compound & symmetry & theory & D(E) averaged from about 0.2 eV below to about 0.2 eV above E$_{F}$ [states/eV per atom] & orientationally averaged unscreened plasma frequency [eV] & orientation-averaged ρλ product [10⁻¹⁶ Ω m²] \\
\hline
HfWGa & Imma & r2SCAN meta-GGA & 0.610 & 4.184 & 13.44 \\